Calculations on a (100)-oriented GaIn3Te4 surface in No. 121 (8.3 Å film) with LDA (remark: doubtful: it includes the strain energy of another functional's geometry) yield a γ_surf of 0.3 J m⁻².
With PBE, we obtain for a (10-10)-oriented epsilon-tantalum mononitride surface in No. 189 (12.0 Å film) (remark: doubtful: it includes the strain energy of another functional's geometry) a γ_surf of 2.9 J m⁻².
With PET-OMat-S+D3(BJ) (machine-learned potential), we obtain for the (001) surface of Sc2AlN3 in Immm (4.6 Å film) a γ_surf of 3.4 J m⁻².
With LDA, we obtain for a (100)-oriented tetragonal germanium oxide surface (11.2 Å film) a γ_surf of 1.3 J m⁻².
Calculations on the (11-20) surface of Al4P3As in R3m (7.9 Å film) with PET-MAD-S 1.6 (machine-learned potential) yield a γ_surf of 0.9 J m⁻².
Calculations on a (311)-oriented Al2Pd surface in No. 225 (8.9 Å film) with r2SCAN+rVV10 yield a γ_surf of 1.9 J m⁻².
With PBEsol, we obtain for the (100) surface of Cu2Sb-type MnAlGe in P4/nmm (7.7 Å film) a γ_surf of 1.6 J m⁻².
Calculations on the (010) surface of ZrTiC2 in Pmmn (6.8 Å film) with MACE-MPA-0 (machine-learned potential) yield a γ_surf of 2.1 J m⁻².
Calculations on a (111)-oriented IrSi2 surface in No. 225 (9.8 Å film) with LDA (remark: doubtful: it includes the strain energy of another functional's geometry) yield a γ_surf of 1.3 J m⁻².
Calculations on a (010)-oriented MoTi surface in No. 65 (6.9 Å film) with WC (remark: doubtful: it includes the strain energy of another functional's geometry) yield a γ_surf of 2.4 J m⁻².
With PET-OMat-S (machine-learned potential), we obtain for a (001)-oriented C54-titanium disilicide surface (12.8 Å film) a γ_surf of 1.7 J m⁻².
Calculations on a (001)-oriented gadolinium mononitride surface in No. 225 (4.9 Å film) with PBEsol yield a γ_surf of 0.9 J m⁻².
Calculations on the (110) surface of W in Im-3m (11.2 Å film) with BLYP+SOC (remark: doubtful: it includes the strain energy of another functional's geometry) yield a γ_surf of 2.5 J m⁻². Experiment gives W (bcc, Im-3m) a mean surface energy of 2.8 J/m².
With PET-OMat-S (machine-learned potential), we obtain for the (10-10) surface of EuIn2Bi2 in P-3m1 (13.9 Å film) a γ_surf of 0.4 J m⁻².
With EAM (force field), we obtain for the (110) surface of Cu in Fm-3m (11.3 Å film) a γ_surf of 1.4 J m⁻². Experimentally, Cu (Fm-3m) has a mean surface energy of 1.725 J/m² (crystal-vapour).
With LDA, we obtain for a (001)-oriented α-cristobalite silicon dioxide surface in No. 92 (6.9 Å film) a γ_surf of 2.3 J m⁻². In experiments on SiO2 (amorphous), the mean surface energy is 0.259 J/m² (296 K, surface enthalpy, dried precipitated silica gel, heat of solution calorimetry).
Calculations on a (100)-oriented NiPdGe surface in No. 31 (3.9 Å film) with PBE (remark: doubtful: it includes the strain energy of another functional's geometry) yield a γ_surf of 1.2 J m⁻².
Calculations on a (100)-oriented In3ScTe4 surface in No. 121 (8.3 Å film) with PBE (remark: doubtful: it includes the strain energy of another functional's geometry) yield a γ_surf of 0.1 J m⁻².
With PET-OMat-S (machine-learned potential), we obtain for a (010)-oriented ZnMgO2 surface in No. 8 (6.5 Å film) a γ_surf of 1.1 J m⁻².
With MACE-MPA-0 (machine-learned potential), we obtain for a (111)-oriented γ′-AlCo3 surface (4.1 Å film) a γ_surf of 1.9 J m⁻².
With AM05, we obtain for a (110)-oriented titanium monoaluminide surface in No. 47 (4.7 Å film) (remark: doubtful: it includes the strain energy of another functional's geometry) a γ_surf of 1.7 J m⁻².
With PBEsol, we obtain for the (110) surface of HfTiN2 in P4/mmm (6.6 Å film) a γ_surf of 1.6 J m⁻².
Calculations on a (11-20)-oriented WNbCN surface in No. 156 (7.3 Å film) with PBEsol yield a γ_surf of 3.6 J m⁻².
Calculations on a (010)-oriented ZnCdO2 surface in No. 26 (6.0 Å film) with MACE-MPA-0+D3(BJ) (machine-learned potential) yield a γ_surf of 0.9 J m⁻².
Calculations on a (010)-oriented Zr3CN2 surface in No. 71 (9.2 Å film) with PET-OMat-S (machine-learned potential) yield a γ_surf of 1.2 J m⁻².
Calculations on a (0001)-oriented Ga3Pt2 surface in No. 164 (5.3 Å film) with PBEsol yield a γ_surf of 1.1 J m⁻².
Calculations on the (010) surface of Ga3P2As in Imm2 (17.5 Å film) with PET-MAD-S 1.6+D3(BJ) (machine-learned potential) yield a γ_surf of 1.0 J m⁻².
Calculations on a (110)-oriented Si2SnGe surface in No. 123 (8.2 Å film) with PBEsol (remark: doubtful: it includes the strain energy of another functional's geometry) yield a γ_surf of 0.6 J m⁻².
With SevenNet-l3i5 (machine-learned potential), we obtain for a (11-20)-oriented CoAuAs2 surface in No. 164 (5.8 Å film) a γ_surf of 0.8 J m⁻².
With PBEsol, we obtain for a (10-10)-oriented HgCaSb surface in No. 189 (20.7 Å film) a γ_surf of 0.4 J m⁻².
With optB88-vdW, we obtain for a (11-20)-oriented NiAuSb2 surface in No. 164 (6.3 Å film) (remark: doubtful: it includes the strain energy of another functional's geometry) a γ_surf of 0.9 J m⁻².
Calculations on a (010)-oriented CoFe3 surface in No. 65 (7.9 Å film) with PBEsol yield a γ_surf of 2.7 J m⁻².